Calculated properties

Within PBE, the (10-10) surface of Mg3Cd3S3Te2Se (P31m) (13.0 Å film) is found to have a CBM depth below vacuum of 4.18 eV.
InGa2P3(100) surface (I-4m2) (3.9 Å film) was studied in LDA, where its CBM depth below vacuum equals 3.99 eV.
A 2D slab of Sn3Se2S4 (P-1) (2 layers) was studied in LDA, where its CBM depth below vacuum equals 5.44 eV.
Within PBE+D4, a 2D slab of Ga2TeSe (P-3m1) (2 layers) is found to have a CBM depth below vacuum of 4.26 eV.
Within optB86b-vdW, a sheet of Al2TeS (remark: doubtful) is found to have a CBM depth below vacuum of 3.91 eV.
Ga3AsSb2(11-20) surface (P3m1) (4.3 Å film) was studied in revPBE, where its CBM depth below vacuum equals 3.52 eV.
SnSiO4(100) surface (P2_1) (4.6 Å film) was studied in PBE, where its CBM depth below vacuum equals 5.29 eV.
Within PBEsol, a sheet of GeSe is found to have a CBM depth below vacuum of 3.50 eV.
Within rSCAN, the (001) surface of CdCl2 (Pnnm) (9.7 Å film) is found to have a CBM depth below vacuum of 4.69 eV.
A sheet of rhombohedral Sb2Se3 (R-3m) (2 layers) was studied in r²SCAN+D4, where its CBM depth below vacuum equals 4.84 eV. Measurements on Sb2Se3 (Pnma) find an electron affinity of 4.15 eV.
A 2D slab of CaCdBr4 was studied in r²SCAN+D4, where its CBM depth below vacuum equals 3.91 eV.
Within PBEsol, a (11-20) film of NaBiS2 (about 8 Å thick ({110} on the underlying cubic axes), with Sb for the outermost Bi) is found to have a CBM depth below vacuum of 3.14 eV.
Within WC, cubic stannous telluride(001) surface (12.6 Å film) is found to have a CBM depth below vacuum of 3.70 eV. Experimentally, SnTe (cubic, Fm-3m) has an electron affinity of 4.5 eV (298 K).
TlTaS3(010) surface (Pnma) (6.9 Å film) was studied in r2SCAN, where its CBM depth below vacuum equals 3.97 eV.
InGa2Al2As5(010) surface (Cm) (4.1 Å film) was studied in r2SCAN, where its CBM depth below vacuum equals 3.57 eV.
Within RPBE, tetragonal platinous sulfide(101) surface (15.3 Å film) is found to have a CBM depth below vacuum of 4.93 eV.